First-principles data

Sb2Te3 in R-3m, sheet, 1 layer | PBE+D3(BJ) | cleaving energy 0.5 J m-2
Pt₂Se₆Sn in C2/m, Br-on-Se substitution (BrSe) (next to 3 Pt), 1 in every 18 substituted | vdW-DF-cx (remark: doubtful) | electronic DOS in a window of about ±0.4 eV centered on the Fermi energy 0.187 states/eV per atom
bismuth selenoiodide in Pnma, neutral missing I atom (VI), 24-atom supercell | r2SCAN+D4 | calculated widest band gap in the vicinity of the Fermi level 1.249 eV | calculated E_LUMO − E_HOMO 0.000 eV; vs measured: undoped BiSeI (Pnma): optical gap = 1.3 eV (light polarised E parallel to c)
3C-SiC in F-43m, (110) surface, 13.9 Å film, hydrogen-capped | PBEsol | slab thickness between the outermost non-H nuclei 12.30 angstrom | shortest distance between non-H atoms 1.868 angstrom
HfPtS₄ in P2/m, nanosheet, thickness of 2 layers | PW91 (remark: doubtful: the cells may differ in a second way, such as a distortion that only some of them made, so their differences needn't come from the stated change) | valence band maximum below the vacuum level 6.3 eV
Al₂As₅GaIn₂ in R3m | PET-OMat-S (machine-learned potential) | isotropic shear modulus μ (Hill approximation) 31.55 GPa | modulus of elasticity (Hill average) 79.83 GPa | elastic constant C11 103.3 GPa | elastic constant C12 34.91 GPa | elastic constant C13 30.10 GPa | elastic constant C33 113.4 GPa
ZrPtSi in F-43m, (110) surface, 10.8 Å film | HSE06@PBE (remark: doubtful: the step to a band edge, which was taken from another method's bands, may not hold here) | valence band maximum below the vacuum level 3.9 eV
N₅Sc₃Y₂ (110) in I4/mmm, film thickness 4.7 Å | PBEsol | surface energy σ 1.1 J m-2
zinc blende aluminum phosphide | PBEsol+D3 | calculated band gap 1.4 eV; vs measured: band gap = 2.45 eV (300 K, indirect)
NbS₄Sb in P-6m2, W-on-Nb substitution (WNb), 1 in every 4 substituted | r²SCAN (remark: doubtful: it includes the strain energy of another functional's geometry) | ΔE_sub 1.2 eV
HfO₄Sn in P2₁2₁2 | PBE (remark: doubtful) | directionally averaged hole effective mass (harmonic mean) 1.658 m₀
MoS₂TaTe₂ in P3m1, P-on-S substitution (PS) (next to 3 Mo), 1 in every 8 substituted | rev-vdW-DF2 (remark: doubtful: the cells may differ in a second way, such as a distortion that only some of them made, so their differences needn't come from the stated change) | electronic DOS in a window of about ±0.4 eV centered on the Fermi energy 0.442 states/eV per atom
tin dioxide (0001) in P3₁21, film thickness 6.3 Å | HSE06+D3(BJ) | valence band maximum below the vacuum level 9.1 eV; vs measured: SnO2 (P42/mnm): ionisation energy = 8.6 eV
CoFe, (010) film, about 12 Å thick ({110} on the underlying cubic axes) | WC | calculated band gap 0.0 eV
AgCo₂NaO₄ (010) in C2/m, film thickness 4.3 Å | r²SCAN | work function φ 4.1 eV
ZrSe2, sheet | PBEsol | valence band maximum below the vacuum level 5.5 eV